DFT results

Calculations on the (01-1) surface of Nb2MoO8 (P1) with r²SCAN (remark: perhaps lowered by a distortion) yield a γ_surf of 0.8 J/m^2.
Calculations on Ca3Cu2Al2O5S2 (103) (I4/mmm) with r²SCAN yield a γ_surf of 1.0 J/m^2.
With r²SCAN, we obtain for NaCu3Ga2Nb2O12 (100) (Pn-3) a γ_surf of 1.0 J/m^2.
Calculations on the (01-1) surface of Mg2HgSn3I12 (P-1) with r²SCAN yield a γ_surf of 0.1 J/m^2.
Calculations on the (100) surface of Mg3Rh2Cu2CdSb4 (P-4m2) with r2SCAN+rVV10 yield a γ_surf of 1.1 J/m^2.
With r²SCAN, we obtain for Os4ZnAl6Si (012) (P21) (remark: may be polar) a γ_surf of 2.2 J/m^2.
With r2SCAN+rVV10, we obtain for Rh4GaGeAs2 (10-1) (Pm) a γ_surf of 1.7 J/m^2.
With r2SCAN+U, we obtain for CuTiO3 (001) (Imm2) (remark: may be polar) a γ_surf of 1.0 J/m^2.
Calculations on the (02-21) surface of Zr4V2W3Re3 (R-3m) with r²SCAN yield a γ_surf of 3.2 J/m^2.
With r2SCAN+rVV10, we obtain for Cu4Zn (105) (I4/mmm) a γ_surf of 1.7 J/m^2.
With r²SCAN, we obtain for the (210) surface of YSc2CdN (P4/mmm) a γ_surf of 1.6 J/m^2.
Calculations on Zr6Al2N (100) (Fm-3m) with r²SCAN yield a γ_surf of 1.6 J/m^2.
With r²SCAN, we obtain for Ti3TaC3N (100) (Pm-3m) a γ_surf of 1.7 J/m^2.
With r²SCAN, we obtain for TiMoN2 (10-10) (P63/mmc) a γ_surf of 1.6 J/m^2.
With r²SCAN, we obtain for GdCu5In (11-23) (R-3m) a γ_surf of 1.5 J/m^2.
With r²SCAN, we obtain for PdTeO4 (130) (Cmmm) (remark: perhaps lowered by a distortion) a γ_surf of 0.5 J/m^2.
With r2SCAN+rVV10, we obtain for the (01-15) surface of CdSc2SeS3 (R-3m) a γ_surf of 0.8 J/m^2.
Calculations on MgSc4(SH)2S6 (001) (Imm2) with r²SCAN yield a γ_surf of 0.5 J/m^2.
Calculations on Nd5NSe4 (103) (P-1) with r²SCAN yield a γ_surf of 0.6 J/m^2.
With r²SCAN, we obtain for CaBi2O4 (11-1) (C2/c) a γ_surf of 0.4 J/m^2.
With r2SCAN+rVV10, we obtain for Rh3In3Bi4 (211) (Im-3m) a γ_surf of 0.7 J/m^2.
Calculations on Li3AcAs2 (0001) (P-3m1) with r²SCAN yield a γ_surf of 0.6 J/m^2.
Calculations on the (112) surface of Ag5Bi4Se4S5 (I4/mmm) with r2SCAN+rVV10 yield a γ_surf of 0.5 J/m^2.
With r²SCAN, we obtain for ZnScAlO4 (11-20) (R3m) a γ_surf of 1.3 J/m^2.